First-principles data

Crystal; Symmetry; Case; Method; Remark; Magnetization M [μ_B/atom]
DyPtSb; I-4m2, #119; uniaxial [001] strain of +2%; DFT-PBEsol; -; 0.00
TaMnIr2; Pmmm, #47; at 6 gigapascals; DFT-PBEsol; not the ground state; 0.00